Mo2IrRh intermetallic (space group P4/mmm); r²SCAN; calculated band-gap energy: 0.00 eV
YNaSTe (space group Cmmm); DD-r2SCANH; calculated band-gap energy: 2.31 eV